Simulation summary

Calculations on TaTiAlO6 (P42nm) with LAK yield an electron band mass of 1.52 m_0. With PBEsol, we obtain for ZnHgSSe (R3m) (remark: doubtful: the gap is so narrow that the bands may be inverted) an electron band mass of 0.03 m_0. Calculations on Pb2Cs2ClBr5 (Fmm2) ((010) biaxial strain, ε_∥ = -2.4%, ε_⊥ = 0) with LDA yield an electron band mass of 0.21 m_0. Calculations on InGaO3 (R-3c) with PBEsol yield an electron band mass of 0.17 m_0. With PBEsol, we obtain for HfSnPb2O6 (R3m) an electron band mass of 0.35 m_0. Calculations on WMoSe2Te2 (P-6m2) (+0.75% biaxial strain in the (0001) plane) with r2SCAN+D3(BJ) yield an electron band mass of 0.62 m_0. With PBE, we obtain for CsH2AsO4 (P21/m) (+1% strain applied along the [100] axis) an electron band mass of 0.56 m_0. With PBE+D3, we obtain for GaCuSSe (Cc) an electron band mass of 0.07 m_0.